First-principles data

crystal & space group & case & method & remark & result \\
\hline
Sr$_2$ZnTe$_2$F$_2$ & #115 & (100) biaxial strain, ε = +2.4% & TM & doubtful: the cell may not be fully relaxed & calculated energy band gap 1.6 eV \\
ordered CoGa$_{0.25}$Al$_{0.75}$ & #47 & - & AM05 & doubtful: it includes the strain energy of another functional's geometry & ΔE$_f$ -0.6 eV/atom \\
InAlSTe & #6 & - & GGA-PBEsol & - & volume per atom 25 Å³ per atom \\
Ag$_3$TaS$_2$Te$_2$ & #5 & - & PET-OMat-S (machine-learned potential) & - & wavenumber of the lowest-lying optical phonon at the Brillouin zone centre (negative if imaginary) 26.48 1/cm \\